DFT results

Q: What does PBE+U give for Pb4Bi2Mn2O13 [Imm2, no. 44]?
A: The formation energy per atom is -1.53 eV per atom.

Q: What does r2SCAN meta-GGA give for ordered SnSe0.875Te0.125 [C2/m, no. 12]?
A: The formation energy per atom is -0.38 eV per atom.